crystal & space group & system & theory & density of states N(E) averaged over approximately EF ± 0.2 eV [states/eV per atom] \\
\hline
NbRh2Al3 & P4/mmm & (110) surface, 6.2 Å film & MS-PBEl & 0.700 \\